{"formula": "amorphous indium-zinc oxide (1:1 In:Zn)", "case": "Zn atom (bonded to 5 O; 2.66 Å from the defect) at an O vacancy (charge 0; the missing O was bonded to 2 In and 2 Zn; nearest metals In at 1.4 Å, Zn at 1.7 Å, In at 2.6 Å, Zn at 2.7 Å and Zn at 3.0 Å)", "xc": "HSE06 on r2SCAN geometries", "remark": "such values missed their lab check; a learned potential made the glass; it may ionize in a larger cell; the sign means little, as η is near 1", "quadrupole coupling C_Q of ⁶⁷Zn [MHz]": -15.4}
{"formula": "reduced-density amorphous InGaZnO4 (ρ = 5.24 g cm⁻³)", "case": "Zn atom (bonded to 4 O; 3.02 Å from the defect) at an O vacancy holding two H (charge 0; as two H on metals; the missing O was bonded to 1 In, 1 Ga and 1 Zn; nearest metals Ga at 1.7 Å, Zn at 2.0 Å, In at 2.6 Å, Zn at 3.0 Å and In at 3.6 Å)", "xc": "DFT (r2SCAN)", "remark": "such values missed their lab check; a learned potential made the glass; includes a lasting rearrangement of the glass", "quadrupole coupling C_Q of ⁶⁷Zn [MHz]": 26.7, "field-gradient asymmetry η": 0.62}
{"formula": "amorphous gallium-zinc oxide (1:2 Ga:Zn)", "case": "Zn atom (bonded to 4 O; 2.84 Å from the defect) at an O vacancy (charge +2; the missing O was bonded to 4 Zn; nearest metals Zn at 2.4 Å, Zn at 2.5 Å, Zn at 2.7 Å, Zn at 2.8 Å and Zn at 3.2 Å)", "xc": "LAK on r2SCAN geometries", "remark": "such values missed their lab check; a learned potential made the glass", "quadrupole coupling C_Q of ⁶⁷Zn [MHz]": 23.8}
{"formula": "amorphous indium-zinc oxide (1:2 In:Zn)", "case": "Zn atom (bonded to 4 O at 1.96 to 2.02 Å), defect-free, melt-quenched sample 3", "xc": "HSE06 on r2SCAN geometries", "remark": "such values missed their lab check; a learned potential made the glass; the sign means little, as η is near 1", "quadrupole coupling C_Q of ⁶⁷Zn [MHz]": 11.5}
{"formula": "amorphous multicomponent oxide with In, Ga and Zn cations in a mole ratio of 1:1:2", "case": "Zn atom (neighbours O at 1.85, 1.97 and 2.10 Å; H at 1.67 Å; nearest metal In at 3.03 Å; 1.67 Å from the defect) at an O vacancy holding one H (charge +1; as H on metal; the missing O was bonded to 2 In and 2 Zn; nearest metals Zn at 1.7 Å, In at 2.2 Å, In at 2.5 Å, Zn at 2.7 Å and Ga at 3.2 Å)", "xc": "HSE06 on r2SCAN geometries", "remark": "such values missed their lab check; a learned potential made the glass", "quadrupole coupling C_Q of ⁶⁷Zn [MHz]": -25.9, "field-gradient asymmetry η": 0.84}
{"formula": "amorphous multicomponent oxide with In, Ga and Zn cations in a mole ratio of 3:1:2", "case": "Zn atom (bonded to 4 O; 3.74 Å from the defect) at an O vacancy holding two H (charge 0; as two H on metals; the missing O was bonded to 2 In, 1 Ga and 1 Zn; nearest metals In at 2.0 Å, In at 2.2 Å, Ga at 2.3 Å, Zn at 2.8 Å and Ga at 3.3 Å)", "xc": "DFT (r2SCAN)", "remark": "such values missed their lab check; a learned potential made the glass; includes a lasting rearrangement of the glass", "quadrupole coupling C_Q of ⁶⁷Zn [MHz]": 22.8, "field-gradient asymmetry η": 0.32}
{"formula": "amorphous gallium-zinc oxide (1:1 Ga:Zn)", "case": "Zn atom (neighbours O at 1.97, 1.98 and 2.06 Å; H at 1.62 Å; nearest metal Ga at 3.02 Å; 1.62 Å from the defect) at interstitial H (charge -1; as H on metal; nearest metals Zn at 1.6 Å, Zn at 1.7 Å, Ga at 3.2 Å, Ga at 3.2 Å and Ga at 3.5 Å)", "xc": "HSE06 on r2SCAN geometries", "remark": "such values missed their lab check; a learned potential made the glass; usually not the lowest form at this charge; includes a lasting rearrangement of the glass", "quadrupole coupling C_Q of ⁶⁷Zn [MHz]": -23.7, "field-gradient asymmetry η": 0.62}
{"formula": "amorphous multicomponent oxide with In, Ga and Zn cations in a mole ratio of 2:1:3", "case": "Zn atom (bonded to 4 O; 3.48 Å from the defect) at interstitial H (charge -1; as H on metal; nearest metals Zn at 1.5 Å, Zn at 1.8 Å, Zn at 1.9 Å, Zn at 2.9 Å and Zn at 3.4 Å)", "xc": "LAK on r2SCAN geometries", "remark": "such values missed their lab check; a learned potential made the glass; usually not the lowest form at this charge; includes a lasting rearrangement of the glass", "quadrupole coupling C_Q of ⁶⁷Zn [MHz]": 26.1}
{"formula": "amorphous indium-zinc oxide (1:5 In:Zn)", "case": "Zn atom (bonded to 4 O at 2.00 to 2.15 Å), defect-free, melt-quenched sample 6", "xc": "HSE06 on r2SCAN geometries", "remark": "such values missed their lab check; a learned potential made the glass", "quadrupole coupling C_Q of ⁶⁷Zn [MHz]": 15.3}
{"formula": "amorphous In-Ga-Zn oxide (In:Ga:Zn = 1:2:1)", "case": "Zn atom (bonded to 4 O; 3.78 Å from the defect) at an O vacancy holding one H (charge +1; as H on metal; the missing O was bonded to 2 In, 1 Ga and 1 Zn; nearest metals Zn at 2.0 Å, In at 2.2 Å, In at 2.3 Å, Ga at 2.5 Å and In at 3.3 Å)", "xc": "DFT (r2SCAN)", "remark": "such values missed their lab check; a learned potential made the glass", "quadrupole coupling C_Q of ⁶⁷Zn [MHz]": 15.3, "field-gradient asymmetry η": 0.88}
{"formula": "amorphous indium-zinc oxide (2:1 In:Zn)", "case": "Zn atom (bonded to 4 O at 1.94 to 1.98 Å), defect-free, melt-quenched sample 3", "xc": "HSE06 on r2SCAN geometries", "remark": "such values missed their lab check; a learned potential made the glass", "quadrupole coupling C_Q of ⁶⁷Zn [MHz]": 18.5}
{"formula": "amorphous In-Ga-Zn oxide (In:Ga:Zn = 2:1:2)", "case": "Zn atom (bonded to 4 O; 3.64 Å from the defect) at an O vacancy with one H 2.1 Å away (charge -1; as H on metal; the missing O was bonded to 3 In and 1 Zn; the metals nearest to the vacant site are Zn at 1.7 Å, In at 1.7 Å, In at 2.1 Å, In at 2.6 Å and Zn at 3.6 Å)", "xc": "DFT (r2SCAN)", "remark": "such values missed their lab check; a learned potential made the glass; it may ionize in a larger cell; metals trap two of the electrons, and in HSE06 such forms are almost never as stable as charge +1", "quadrupole coupling C_Q of ⁶⁷Zn [MHz]": 18.5, "field-gradient asymmetry η": 0.86}
{"formula": "amorphous multicomponent oxide with In, Ga and Zn cations in a mole ratio of 1:3:6", "case": "Zn atom (bonded to 3 O; to 4 O without the defect; 2.40 Å from the defect) at an O vacancy (charge 0; the missing O was bonded to 2 Ga and 1 Zn; nearest metals Ga at 1.5 Å, Ga at 1.6 Å, Zn at 2.4 Å, Ga at 3.3 Å and Zn at 3.5 Å)", "xc": "DFT (r2SCAN)", "remark": "such values missed their lab check; a learned potential made the glass", "quadrupole coupling C_Q of ⁶⁷Zn [MHz]": 54.6, "field-gradient asymmetry η": 0.44}
{"formula": "amorphous multicomponent oxide with In, Ga and Zn cations in a mole ratio of 5:1:6", "case": "Zn atom (bonded to 4 O; 3.88 Å from the defect) at an O vacancy (charge 0; the missing O was bonded to 2 In and 2 Zn; nearest metals In at 1.7 Å, Zn at 1.7 Å, In at 2.4 Å, Zn at 2.7 Å and Zn at 3.1 Å)", "xc": "HSE06 on r2SCAN geometries", "remark": "such values missed their lab check; a learned potential made the glass", "quadrupole coupling C_Q of ⁶⁷Zn [MHz]": 7.7}
{"formula": "amorphous Ga-Zn oxide (Ga:Zn = 1:5)", "case": "Zn atom (bonded to 4 O at 1.88 to 2.10 Å) (the higher in coupling of 2 such), defect-free, quenched sample 5", "xc": "DFT (r2SCAN)", "remark": "such values missed their lab check; a learned potential made the glass; the sign means little, as η is near 1", "quadrupole coupling C_Q of ⁶⁷Zn [MHz]": 24.2, "field-gradient asymmetry η": 0.93}
{"formula": "amorphous indium-zinc oxide (1:3 In:Zn)", "case": "Zn atom (bonded to 4 O at 1.93 to 2.07 Å), defect-free, melt-quenched sample 5", "xc": "DFT (r2SCAN)", "remark": "such values missed their lab check; a learned potential made the glass", "quadrupole coupling C_Q of ⁶⁷Zn [MHz]": 21.0, "field-gradient asymmetry η": 0.80}
{"formula": "amorphous In-Ga-Zn oxide (In:Ga:Zn = 1:4:1)", "case": "Zn atom (bonded to 4 O at 1.94 to 2.01 Å), defect-free, quenched sample 8", "xc": "HSE06 on r2SCAN geometries", "remark": "such values missed their lab check; a learned potential made the glass", "quadrupole coupling C_Q of ⁶⁷Zn [MHz]": 14.7}
{"formula": "amorphous indium-zinc oxide (5:1 In:Zn)", "case": "Zn atom (bonded to 4 O; 2.46 Å from the defect) at interstitial H (charge +1; as a hydroxyl; nearest metals Zn at 2.5 Å, Zn at 2.5 Å, In at 2.7 Å, In at 2.7 Å and In at 2.8 Å)", "xc": "DFT (r2SCAN)", "remark": "such values missed their lab check; a learned potential made the glass", "quadrupole coupling C_Q of ⁶⁷Zn [MHz]": 23.8, "field-gradient asymmetry η": 0.71}
{"formula": "amorphous multicomponent oxide with In, Ga and Zn cations in a mole ratio of 1:3:2", "case": "Zn atom (bonded to 4 O; 2.48 Å from the defect) at interstitial H (charge +1; as a hydroxyl; nearest metals Zn at 2.5 Å, Zn at 2.5 Å, In at 2.6 Å, In at 2.7 Å and In at 2.8 Å)", "xc": "DFT (r2SCAN)", "remark": "such values missed their lab check; a learned potential made the glass", "quadrupole coupling C_Q of ⁶⁷Zn [MHz]": 20.6, "field-gradient asymmetry η": 0.50}
{"formula": "amorphous Ga-Zn oxide (Ga:Zn = 5:1)", "case": "Zn atom (bonded to 4 O at 1.92 to 2.04 Å), defect-free, quenched sample 7", "xc": "DFT (r2SCAN)", "remark": "such values missed their lab check; a learned potential made the glass", "quadrupole coupling C_Q of ⁶⁷Zn [MHz]": -18.6, "field-gradient asymmetry η": 0.84}
{"formula": "amorphous multicomponent oxide with In, Ga and Zn cations in a mole ratio of 5:1:3", "case": "Zn atom (neighbours O at 1.88, 1.89 and 2.02 Å; nearest metal Zn at 2.97 Å; 2.39 Å from the defect) at an O vacancy (charge +2; the missing O was bonded to 2 In and 2 Zn; nearest metals Zn at 2.4 Å, In at 2.6 Å, Zn at 2.6 Å, In at 2.7 Å and In at 3.3 Å)", "xc": "DFT (r2SCAN)", "remark": "such values missed their lab check; a learned potential made the glass; includes a lasting rearrangement of the glass", "quadrupole coupling C_Q of ⁶⁷Zn [MHz]": 49.2, "field-gradient asymmetry η": 0.68}